First-principles data

With r2SCAN+U, we obtain for Co3BaO6 (space group #12) a Bader partial charge averaged over Ba sites of 1.68 e, a Bader partial charge averaged over Co sites of 1.55 e and a Bader partial charge averaged over O sites of -1.05 e.